[r2SCAN+U] Cu2Te2O5Br2 in #81: modulus of the Cu atomic spin moment with SO coupling = 0.65 Bohr magnetons
[r2SCAN+U] strontium uranium plutonium oxide (Sr2UPuO6) in #14: modulus of the U atomic spin moment with SO coupling = 0.93 Bohr magnetons, modulus of the Pu atomic spin moment with SO coupling = 4.12 Bohr magnetons, total spin magnetic moment with spin-orbit coupling = 5.78 μB per formula unit